First-principles data

[DFT-r2SCAN] V3Cu (Cmmm): V/N = 12.8 Å³ per atom
[DFT-r2SCAN] SrZnO2 (P3121), neutral Zn interstitial, 36-atom cell: maximum host-atom displacement Δr_max = 0.775 angstrom
[DFT-r2SCAN] LaIrZn, (11-20) film, about 11 Å thick, with Pt for the outermost Ir: WF = 3.43 eV
[r2SCAN+rVV10] ordered Hf0.2Ti0.8C (I4/mmm): DOS within ~0.2 eV of EF = 0.131 states/eV per atom
[DFT (LDA)] ordered Sc3In0.5Ga0.5 (P4/mmm), Li-for-Ga substitution, 1 in 4: DOS within ~0.4 eV of EF = 1.435 states/eV per atom
[DFT-HSE06] CaPt2AlGe (100) (P4/nmm), 6.1 Å film: WF = 3.99 eV
[DFT-HSE06] Y3Cu2Ga7 (R-3m), neutral Ga vacancy (6-fold site), 48-atom cell, from the pure elements (remark: doubtful: it includes the strain energy of another functional's geometry): formation enthalpy = 1.48 eV
[optPBE-vdW] WCo3Al2 (110) (P4/mmm), 5.8 Å film: DOS within ~0.2 eV of EF = 0.889 states/eV per atom
[r2SCAN+rVV10] M-fergusonite LuNbO4, Sn-for-Lu substitution, 1 in 4 (remark: doubtful: a missing or small moment may come from starting with too little spin, or none): calculated largest energy gap near the Fermi level = 2.580 eV, calculated highest occupied to lowest unoccupied eigenvalue gap = 0.000 eV
[r2SCAN+SOC] Ca3Pt2Ge3 (P21/m): DOS within ~0.4 eV of EF = 0.464 states/eV per atom
[DFT-PBEsol] ZrFe4Al8 (C2/m), neutral Al vacancy (12-fold site), 26-atom cell, from the pure elements (remark: doubtful: it relaxed to a cell whose proportions differ from the given one's by over 8%): formation enthalpy = 2.60 eV
[DFT-r2SCAN] Ba6PtSb2 (P31m), Ge-for-Sb substitution, 1 in 6: length of lattice vector a = 9.055 angstrom, lattice parameter c = 4.996 angstrom, doped-site bond distance d_avg, averaged over the 9 nearest neighbours = 3.549 angstrom, relative change in volume per atom = -1.299 %
[DFT-r2SCAN] Mo3B2 (P4/mbm), Rh substituting for Mo (6-fold site), 1 in 18: length of lattice vector a = 6.020 angstrom, lattice parameter c = 3.133 angstrom, doped-site bond distance d_avg, averaged over the 6 nearest neighbours = 2.358 angstrom, relative change in volume per atom = -0.047 %
[BLYP] Ta5RhPt4 (P4/mmm): DOS within ~0.2 eV of EF = 0.659 states/eV per atom
[optB88-vdW] Ca2Pd6Sb3 (10-10) (P-62m), 6.6 Å film: DOS within ~0.2 eV of EF = 0.705 states/eV per atom
[optB88-vdW] Rb2NaTlF6 (Fm-3m), Pb substituting for Tl, 1 in 4: calculated largest energy gap near the Fermi level = 3.198 eV, calculated highest occupied to lowest unoccupied eigenvalue gap = 0.171 eV